{"formula": "CdMg4Se3Te2", "sg": "Cm", "xc": "HISS", "atomic volume [Å³ per atom]": 29.2}